Simulation summary

MACE-MPA-0 (machine-learned potential) gives CdCu2O3 (P3m1) a shear modulus (Hill average) of 15.15 GPa, a Young's modulus (Hill average) of 43.43 GPa, an elastic constant C11 of 140.8 GPa, an elastic constant C12 of 94.48 GPa, an elastic constant C13 of 84.49 GPa and an elastic constant C33 of 172.8 GPa.